Calculated properties

triclinic ZnIn2Te2S2 (space group P1, #1) by r2SCAN and r2SCAN+rVV10 => refractive indices for light polarised (at θ = 84° from z and φ = −9° from x) 2.612, refractive indices for light polarised (at θ = 50° from z and φ = −105° from x) 2.682, refractive indices for light polarised (at θ = 41° from z and φ = 88° from x) 2.798
atacamite copper oxychloride by r²SCAN => mean phonon frequency (Cu) 193 cm-1, mean phonon frequency (O) 453 cm-1, mean phonon frequency (H) 1652 cm-1, mean phonon frequency (Cl) 146 cm-1
monoclinic Sr3Cr2TiO9 (space group C2, #5) by r2SCAN+U and PBEsol+U (remark: signs depend on the cell's orientation) => piezoelectric stress coefficient (e14) 0.06 C/m², piezoelectric stress coefficient (e16) 0.05 C/m², piezoelectric stress coefficient (e21) 0.15 C/m², piezoelectric stress coefficient (e22) -0.17 C/m², piezoelectric stress coefficient (e23) 0.19 C/m², piezoelectric stress coefficient (e25) 0.27 C/m²
Cd5Se4S (space group P3m1) by r2SCAN+rVV10 => mean phonon frequency (Cd) 100 cm-1, mean phonon frequency (Se) 148 cm-1, mean phonon frequency (S) 235 cm-1